First-principles data

| Formula | Symmetry | System | Theory | Remark | Result |
|---|---|---|---|---|---|
| HfGe2 | Pmmn | (114) surface | r2SCAN meta-GGA | - | WF 4.37 eV |
| SrLaSiO3N | Pnma | - | SCAN | - | cell volume per atom 13.5 Å³/atom |
| Mg15Zn16Al2Si31P64 | C2 | - | LAK | - | heat of formation -0.48 eV atom⁻¹ |
| KBa3BiZn2Ge3O14 | P2_1 | - | r2SCAN meta-GGA | - | magnetic moment 0.00 μB/atom |
| Co2Rh2Ga3Al | Pn-3m | - | r2SCAN meta-GGA | - | modulus of rigidity (G) 80 GPa; Young's modulus E 209 GPa |
| LiGdSiO4 | Pnma | - | r2SCAN meta-GGA | the magnetic order is undecided | magnetic moment 0.00 μB/atom |
| NbNi4As2 | P4_2/mnm | - | r2SCAN meta-GGA | - | bulk modulus B0 202 GPa |
| Sc27GeN24 | P3m1 | - | r2SCAN meta-GGA | the magnetic order is undecided | magnetic moment 0.02 μB/atom |